- SrMgC4 (space group Cmmm, no. 65): DFT-LDA (remark: doubtful: it includes the strain energy of another functional's geometry) formation energy 0.4 eV/atom
- Sc3PtIn2 (space group P4/mmm, no. 123): HSE06 hybrid DFT formation energy -0.8 eV/atom
- SnPb2ZnSeTe3 (space group Pm, no. 6): rev-vdW-DF2 formation energy -0.4 eV/atom
- Ta2NbAu (space group P4/mmm, no. 123): r2SCAN+SOC formation energy -0.1 eV/atom